Simulation summary

Compound & Symmetry & System & Functional & Remark & Result & experiment \\
\hline
Mn$_{2}$FeGa & F$\bar{4}$3m & (110) surface, t$_{film}$ = 6.0 Å & HSE06 & - & magnetization M 2.59 μB/atom & - \\
La2PtAuZn4 & Amm2 & neutral La vacancy (next to 3 Au and 10 Zn), 32-atom cell, from the pure elements & HSE06 & doubtful: it includes the strain energy of another functional's geometry & E$_{form}$ 2.60 eV & - \\
HfZrCo$_{2}$Ni$_{2}$In$_{2}$ & P$\bar{4}$m2 & - & LDA & - & density of states N(E) averaged over approximately E$_{F}$ ± 0.4 eV 0.811 states/eV per atom; spin polarisation near the Fermi level -5.49 %; max. atomic spin moment m$_{s}$ 0.362 μ_B & - \\
zinc-blende MgSe & F-43m & Cl substituting for Se, 1 in 27 & r2SCAN+D4 & - & calculated widest gap in the density of states around E$_{F}$ 3.241 eV; calculated ε(lowest unoccupied) − ε(highest occupied) 0.000 eV & undoped MgSe (zinc blende, F-43m): band gap 4.05 eV (300 K) \\
Pt$_{2}$Ag$_{3}$ & - & (110) slab, thickness ≈ 9 Å, indexed as {210} in the underlying cubic cell, Cu substituted for the outermost Ag & HSE06 & - & density of states N(E) averaged over approximately E$_{F}$ ± 0.2 eV 0.409 states/eV per atom & - \\
Ir4SnPb3 & Imm2 & - & r2SCAN & - & density of states N(E) averaged over approximately E$_{F}$ ± 0.4 eV 0.483 states/eV per atom; alloy formation enthalpy from the P63/mmc parent compounds IrSn and IrPb 2.140 meV atom⁻¹ & - \\
Ca5Se4Te & I4/m & (001) surface, 9.0 Å film & HSE06 & - & calculated E$_{gap}$ 3.06 eV & - \\
CaZn2GaSi & I-4m2 & - & PET-OMat-S (machine-learned potential) & - & VRH shear modulus G 15.19 GPa; VRH Young's modulus 41.75 GPa; C11 73.06 GPa; C12 35.36 GPa; C13 46.52 GPa; C33 111.8 GPa & - \\